Calculated properties

formula & symmetry & method & remark & E_mix (ref. NbRh and NbCo, both P2/m) [meV per atom] \\
\hline
Nb₆Co₅Rh intermetallic & C2/m & MACE-MPA-0 (machine-learned potential) & doubtful: the cell and its end members may not have kept one structure & 8.868 \\